Computed values

| compound | symmetry | theory | remark | result |
|---|---|---|---|---|
| Bi3SbO8 | P-1 | r²SCAN | - | cell volume per atom 13.7 Å³/atom |
| NpY3Ge3 | R3c | r²SCAN | the magnetic order is undecided | net magnetization 0.57 μB/atom |